crystal & space group & method & result \\
\hline
CrVC2 & R-3m & r2SCAN & imaginary part of the interband dielectric function at 3 eV 16; imaginary part of the interband dielectric function at 5 eV 12 \\
Al2Au3Cu2 & C2/m & r2SCAN & imaginary part of the interband dielectric function at 0.5 eV 67; imaginary part of the interband dielectric function at 0.75 eV 45; imaginary part of the interband dielectric function at 1 eV 38; imaginary part of the interband dielectric function at 1.25 eV 30; imaginary part of the interband dielectric function at 1.5 eV 21; imaginary part of the interband dielectric function at 2 eV 15 \\
Zn4NbZr5 & P4/mmm & r2SCAN & imaginary part of the interband dielectric function at 0.5 eV 56; imaginary part of the interband dielectric function at 0.75 eV 42; imaginary part of the interband dielectric function at 1 eV 37; imaginary part of the interband dielectric function at 1.25 eV 26; imaginary part of the interband dielectric function at 1.5 eV 21; imaginary part of the interband dielectric function at 2 eV 22 \\
Al4AuPt3Sr2 & P-4m2 & r2SCAN & imaginary part of the interband dielectric function at 3 eV 4.6; imaginary part of the interband dielectric function at 5 eV 4.6 \\
Y3Se2S2 & C2/m & r2SCAN+rVV10 & imaginary part of the interband dielectric function at 3 eV 1.5; imaginary part of the interband dielectric function at 5 eV 6.0 \\
Al3CuRh4 & R-3m & r2SCAN & imaginary part of the interband dielectric function at 3 eV 14; imaginary part of the interband dielectric function at 5 eV 4.5 \\
PtRhSrGe2 & P4/nmm & r2SCAN & imaginary part of the interband dielectric function at 3 eV 8.3; imaginary part of the interband dielectric function at 5 eV 5.2 \\
Cu3Pd3B & Fd-3m & r2SCAN & imaginary part of the interband dielectric function at 0.5 eV 99; imaginary part of the interband dielectric function at 0.75 eV 75; imaginary part of the interband dielectric function at 1 eV 47; imaginary part of the interband dielectric function at 1.25 eV 28; imaginary part of the interband dielectric function at 1.5 eV 20; imaginary part of the interband dielectric function at 2 eV 21 \\
La2AuZn5 & Cmcm & r2SCAN & imaginary part of the interband dielectric function at 0.5 eV 81; imaginary part of the interband dielectric function at 0.75 eV 73; imaginary part of the interband dielectric function at 1 eV 51; imaginary part of the interband dielectric function at 1.25 eV 36; imaginary part of the interband dielectric function at 1.5 eV 25; imaginary part of the interband dielectric function at 2 eV 17 \\
antiperovskite Sc3AlC & Pm-3m & r2SCAN & imaginary part of the interband dielectric function at 0.5 eV 26; imaginary part of the interband dielectric function at 0.75 eV 21; imaginary part of the interband dielectric function at 1 eV 18; imaginary part of the interband dielectric function at 1.25 eV 17; imaginary part of the interband dielectric function at 1.5 eV 14; imaginary part of the interband dielectric function at 2 eV 11 \\
Sc2CBi & P63/mmc & r2SCAN & imaginary part of the interband dielectric function at 0.5 eV 32; imaginary part of the interband dielectric function at 0.75 eV 30; imaginary part of the interband dielectric function at 1 eV 35; imaginary part of the interband dielectric function at 1.25 eV 27; imaginary part of the interband dielectric function at 1.5 eV 10; imaginary part of the interband dielectric function at 2 eV 14 \\
Sn2In2Au3 & C2/m & r2SCAN & imaginary part of the interband dielectric function at 3 eV 8.6; imaginary part of the interband dielectric function at 5 eV 3.3 \\